crystal, space group, system, experiment, functional, remark, result
orthorhombic VCoGe (100), Pnma, 8.9 Å film, -, HSE06 hybrid DFT, -, work function Φ 3.85 eV
Hg2SnSiAs4, I-4, -, -, r2SCAN meta-GGA, -, calculated electronic gap between occupied and empty levels 0.000 eV
trigonal CoNiW₂P₄, P3̄m1, "neutral Ni_{Co} center, 32-atom cell", -, r2SCAN meta-GGA, -, DOS within ~0.4 eV of EF 0.290 states/eV per atom
trigonal Ba₅Cr₅O₁₄, P3̄m1, "F_{O} center (2-fold site), 1 in 14", -, r2SCAN meta-GGA, not the ground state, total magnetic moment per cell 13 μ_B; maximum local spin moment 2.534 μ_B
CsRbPdSe2, Imm2, "(100) surface, 3.8 Å film", -, HISS, -, EA 2.57 eV
monoclinic ZrTiTe₂Se₂, P2/m, -, -, r2SCAN+D3(BJ), -, formation energy -1.18 eV/atom
Ge2Bi2S2Te3, R3m, "neutral Te vacancy (next to 6 Bi), 36-atom cell", -, rVV10, doubtful, total magnetic moment per cell 0.148 μ_B; maximum local spin moment 0.036 μ_B
β-trilithium tantalate, -, "P_{O} center (site 4 of 4), 1 in 16", -, DFT (PBEsol), -, total magnetic moment per cell 0.999 μ_B; maximum local spin moment 0.317 μ_B
W2SeTe3, -, "Cl substituting for Te (site 1 of 3) in a sheet, 1 in 18", -, HSE06 hybrid DFT, -, calculated max. energy gap near EF 1.268 eV; calculated electronic gap between occupied and empty levels 0.000 eV
hexagonal Ca₂RuGa₃ (101̄0), P6₃/mmc, 9.5 Å film, -, DFT (PBEsol), -, DOS within ~0.2 eV of EF 0.613 states/eV per atom
tetragonal Nb₅Ga₃ (101), I4/mcm, 9.0 Å film, "bulk Nb5Ga3 (tetragonal, I4/mcm): band gap = 0 eV (a metal, no gap)", DFT (PBEsol), -, calculated band-gap energy 0.00 eV
orthorhombic Cd₄ZnSTe₄ (100), Imm2, 8.9 Å film, -, DFT (PBEsol), -, average nearest-neighbor distance 2.639 Å; shortest nearest-neighbor distance 2.477 Å
tetragonal Fr₂ScAgCl₆, I4/mmm, "S_{Cl} center, 1 in 18", -, r2SCAN+D3(BJ), -, total magnetic moment per cell 1 μ_B; maximum local spin moment 0.617 μ_B
L12 DyAl₃ (111), -, 7.3 Å film, -, r2SCAN meta-GGA, -, surface formation energy 1.33 J m⁻²
WRhPt, Imm2, -, -, PET-OMat-S (machine-learned potential), -, Hill shear modulus 132.9 GPa; polycrystalline Young's modulus (Hill) 344.4 GPa; VRH Poisson's ratio 0.296; longitudinal sound speed in the polycrystalline material 5.082 km s⁻¹; transverse sound velocity vt of the polycrystalline aggregate 2.736 km s⁻¹; elastic Debye temperature θD 368.5 K
orthorhombic La₂Pd₃InGa₄, C222, -, -, HSE06 hybrid DFT, -, DOS within ~0.4 eV of EF 0.462 states/eV per atom
In3Se4, -, "neutral In vacancy (6-fold site) in a sheet, 28-atom cell", -, DFT (PBEsol), doubtful, work function Φ 5.73 eV
orthorhombic Na₄Tl₁₂TeBr₁₅, Imm2, -, -, DFT (PBEsol), -, calculated max. energy gap near EF 1.333 eV; calculated electronic gap between occupied and empty levels 0.000 eV
monoclinic Ca₂Pd₂Au₃ (110), C2/m, 12.0 Å film, -, DFT-LDA, doubtful: it includes the strain energy of another functional's geometry, surface formation energy 1.50 J m⁻²
orthorhombic Mn₂Fe₂PdNi₅, Pmmm, -, -, SevenNet-l3i5 (machine-learned potential), -, Hill shear modulus 47.05 GPa; polycrystalline Young's modulus (Hill) 129.2 GPa; highest zone-center phonon frequency of the computed cell 271.6 cm⁻¹; VRH Poisson's ratio 0.373; longitudinal sound speed in the polycrystalline material 5.168 km s⁻¹; transverse sound velocity vt of the polycrystalline aggregate 2.322 km s⁻¹
orthorhombic YbAu₃ (001), Pmmn, 5.2 Å film, -, r2SCAN meta-GGA, "doubtful: the cells may differ in a second way, such as a distortion that only some of them made, so their differences needn't come from the stated change", work function Φ 4.48 eV
monoclinic CaCo₅Zn₇, C2, "neutral V_{Zn} center (next to 1 Ca, 6 Co and 7 Zn), 26-atom cell, from the pure elements", -, DFT (PBEsol), -, formation energy 1.67 eV
trigonal CaMgIn, P31m, -, -, HSE06 hybrid DFT, -, DOS within ~0.4 eV of EF 0.474 states/eV per atom
La2Ir2Ni, C2/m, "neutral H interstitial, 30-atom cell, from the pure elements", -, DFT (PBEsol), -, formation energy -0.28 eV